First-principles data

Q: What does r2SCAN+SOC give for the (010) surface of Hf3NbCN2 (space group Imm2) (11.3 Å film)?
A: The work function Φ is 3.13 eV.

Q: What does r²SCAN give for the (101) MgTaN2 surface (space group I41/amd, tetragonal) (film 11.5 angstroms in thickness)?
A: The work function Φ is 2.88 eV.

Q: What does r2SCAN+SOC give for the (110) Nb2Ru3Al surface (space group P4/mmm, tetragonal) (film 8.7 angstroms in thickness)?
A: The work function Φ is 4.48 eV.

Q: What does vdW-DF give for a (100)-oriented slab of HfAgZn (about 8 Å thick, orientation given in the ordered crystal's axes, with gold in place of the outermost silver)?
A: The work function Φ is 3.59 eV.

Task: estimate the GGA-PBEsol result for the (110) Zr5VRu4 surface (space group P4/mmm, tetragonal) (film 6.8 angstroms in thickness) (remark: doubtful).
Answer: work function Φ 4.29 eV

Task: estimate the optPBE-vdW result for the (11-20) surface of Ba2Pd6GeAs (space group R-3m) (13.3 Å film).
Answer: work function Φ 4.06 eV

Q: What does r²SCAN give for a neutral Sb vacancy (3-fold site) in a sheet of ScBiSb2Se6 (20-atom cell) (remark: doubtful)?
A: The work function Φ is 6.01 eV.

Task: estimate the GGA-PBEsol result for the (100) AgCu surface (space group P4/nmm, tetragonal) (film 5.7 angstroms in thickness) (remark: doubtful).
Answer: work function Φ 4.41 eV

Task: estimate the HSE result for a (110)-oriented slab of GaAlGe (about 11 Å thick, orientation given in the ordered crystal's axes, with indium in place of the outermost aluminum) (remark: doubtful: this k-mesh is coarse for a metal).
Answer: work function Φ 4.08 eV

Task: estimate the HSE result for the (0001) Mg4In3 surface (space group P63/m, hexagonal) (film 5.3 angstroms in thickness).
Answer: work function Φ 3.89 eV

Task: estimate the DFT-LDA result for the (001) La8Al2Ge surface (space group C2/m, monoclinic) (film 13.4 angstroms in thickness).
Answer: work function Φ 2.96 eV

Q: What does GGA-PBEsol give for the (110) TiRuPtAl surface (space group P4mm, tetragonal) (film 6.6 angstroms in thickness)?
A: The work function Φ is 4.78 eV.